First-principles data

We ran HSE06 on an Y_Al-N_i pair in AlN (charge 0, spin 1/2, about Cs symmetry, nucleus: N with 4 Al at 1.85 to 1.91 Å, 2.72 Å from the atom with the most spin, mean of 2 alike) and found that its PAW-sphere p spin population of the atom is 0.007 electrons.

We ran HSE06 on C on O's site next to interstitial Na in α-quartz SiO2 (P3221) (charge 0, spin 1/2, about C1 symmetry, nucleus: O with 2 Si at 1.61 to 1.62 Å, 2.79 Å from the atom with the most spin) and found that its PAW-sphere p spin population of the atom is 0.022 electrons.

We ran HSE06 on Ti_Hf in ferroelectric orthorhombic HfO2 (charge -2, spin 1, about C1 symmetry, nucleus: O with 3 Hf at 2.11 to 2.17 Å and 1 Ti at 2.19 Å, 2.19 Å from the atom with the most spin) (remark: the electron may be partly the host's own) and found that its PAW-sphere p spin population of the atom is 0.002 electrons.

We ran HSE06 on a La_Zr-La_Zr pair in ZrSiO4 (I41/amd, tetragonal) (charge +2, spin 2, about C2 symmetry, nucleus: O with 1 Si at 1.67 Å and 2 Zr at 2.24 to 2.32 Å, 5.67 Å from the atom with the most spin, mean of 2 alike) (remark: the defect's images may have set the spin's place) and found that its PAW-sphere p spin population of the atom is 0.350 electrons.

We ran HSE06 on a F_O-P_Si pair in hafnon (HfSiO4) (charge -1, spin 1/2, about C1 symmetry, nucleus: O with 1 Si at 1.66 Å and 2 Hf at 2.11 to 2.12 Å, 2.71 Å from the atom with the most spin) (remark: this charge is never the stable one) and found that its PAW-sphere p spin population of the atom is 0.007 electrons.

We ran HSE06 on a Ga_Hf-Vac_O pair in HfZrO4 (Pc, monoclinic) (polar orthorhombic phase, Hf and Zr in alternate (001) planes, charge 0, spin 1/2, on the O site with 2 Hf and 1 Zr at a mean 2.11 Å, about C1 symmetry, nucleus: O with 1 Hf at 2.03 Å, 1 Ga at 2.05 Å and 1 Zr at 2.15 Å, 2.05 Å from the atom with the most spin) (remark: this charge is never the stable one) and found that its PAW-sphere p spin population of the atom is 0.061 electrons.

When a Fe_Ga-Zn_Ga pair in β-Ga2O3 (charge -1, spin 5/2, on the Ga site with 4 O at a mean 1.84 Å and the Ga site with 6 O at a mean 2.00 Å, about C1 symmetry, nucleus: O with 2 Ga at 1.84 to 1.94 Å and 1 Fe at 1.97 Å, 1.97 Å from the atom with the most spin) is calculated with HSE06, the PAW-sphere p spin population of the atom is 0.100 electrons.

We ran HSE06 on a La_Zr-Si_Zr pair in monoclinic ZrO2 (P21/c, monoclinic) (charge 0, spin 1/2, about C1 symmetry, nucleus: O with 1 O at 2.13 Å and 3 Zr at 2.19 to 2.27 Å, with the most spin) (remark: a lower, rearranged state exists) and found that its PAW-sphere p spin population of the atom is 0.593 electrons.

We ran HSE06 on a Be_B-Be_B pair in c-BN (charge -1, spin 1/2, about C2v symmetry, nucleus: N with 2 B at 1.49 Å and 2 Be at 1.69 to 1.70 Å, with the most spin) and found that its PAW-sphere p spin population of the atom is 0.319 electrons.

When a N_O-Cu_i pair in corundum (Al2O3) (charge +1, spin 1/2, about C1 symmetry, nucleus: O with 4 Al at 1.89 to 2.12 Å and 1 Cu at 2.04 Å, 2.04 Å from the atom with the most spin) is calculated with HSE06, the PAW-sphere p spin population of the atom is 0.029 electrons.

When a F_O-Mg_Ti pair in rutile (TiO2) (charge 0, spin 1/2, about C1 symmetry, nucleus: O with 3 Ti at 1.93 to 2.00 Å, 2.71 Å from the atom with the most spin, mean of 2 alike) is calculated with HSE06 (remark: this charge is never the stable one), the PAW-sphere p spin population of the atom is 0.018 electrons.

We ran HSE06 on Pd_Ti in tetragonal SrTiO3 (charge -1, spin 1/2, about C1 symmetry, nucleus: O with 1 Ti at 1.88 Å, 1 Pd at 2.01 Å and 4 Sr at 2.67 to 2.86 Å, 2.01 Å from the atom with the most spin) (remark: some of the distortion may be the host's own) and found that its PAW-sphere p spin population of the atom is 0.014 electrons.

We ran HSE06 on Hf on Si's site next to Si on N's site in beta-Si3N4 (P63/m) (charge -2, spin 1/2, on the N site with 3 Si at a mean 1.74 Å, about C1 symmetry, nucleus: N with 3 Si at 1.70 to 1.83 Å, 2.73 Å from the atom with the most spin) and found that its PAW-sphere p spin population of the atom is 0.015 electrons.

When Mo_Sn in rutile SnO2 (charge 0, spin 1, about C2h symmetry, nucleus: O with 1 Mo at 2.01 Å and 2 Sn at 2.09 Å, 2.01 Å from the atom with the most spin, mean of 2 alike) is calculated with HSE06, the PAW-sphere p spin population of the atom is -0.014 electrons.

We ran HSE06 on a Mn_Ga-Vac_Ga pair in GaN (charge +1, spin 2, about C1 symmetry, nucleus: N with 3 Ga at 1.93 Å, 3.89 Å from the atom with the most spin) (remark: a state with opposed spins is lower; the ground state is unsure) and found that its PAW-sphere p spin population of the atom is 0.531 electrons.

We ran HSE06 on Fe_La in hexagonal La2O3 (charge +2, spin 7/2, about Cs symmetry, nucleus: O with 1 Fe at 1.91 Å and 3 La at 2.48 to 2.62 Å, 1.91 Å from the atom with the most spin, mean of 2 alike) and found that its PAW-sphere p spin population of the atom is 0.152 electrons.